First-principles data

* Si (#227), cleavage fracture on a (111) plane decorated with N_Si substitutional defects, N areal density 1.95 nm⁻², i.e. 1 per 4 in-plane primitive cells, uncharged cell, interlayer spacing 2.36 Å at the cut: r2SCAN rigid separation energy (at a rigid opening of 0.25 Å) 0.304 J/m², rigid separation energy (at a rigid opening of 0.45 Å) 0.755 J/m², rigid separation energy (at a rigid opening of 0.49 Å) 0.851 J/m², rigid separation energy (at a rigid opening of 0.65 Å) 1.229 J/m², rigid separation energy (at a rigid opening of 0.9 Å) 1.748 J/m², rigid separation energy (at a rigid opening of 1.4 Å) 2.485 J/m²
* Co (P63/mmc), cleavage through a sheet of interstitial H in the (0001) plane, 4.78 H per nm² or 1 per 4 primitive cells of the plane, neutral cell, cut between atomic planes 1.98 Å apart: PBEsol rigid separation energy (at a rigid opening of 2.2 Å) 4.403 J/m², rigid separation energy (rigidly separated, far apart) 4.681 J/m²
* Cu (#225), cleavage fracture on a (111) plane decorated with Ga_Cu substitutional defects, Ga areal density 4.52 nm⁻², i.e. 1 per 4 in-plane primitive cells, uncharged cell, interlayer spacing 2.06 Å at the cut: r2SCAN rigid separation energy (at a rigid opening of 0.25 Å) 0.274 J/m², rigid separation energy (at a rigid opening of 0.45 Å) 0.657 J/m², rigid separation energy (at a rigid opening of 0.65 Å) 1.050 J/m², rigid separation energy (at a rigid opening of 0.9 Å) 1.482 J/m², rigid separation energy (at a rigid opening of 1.4 Å) 2.093 J/m², rigid separation energy (at a rigid opening of 2.2 Å) 2.559 J/m²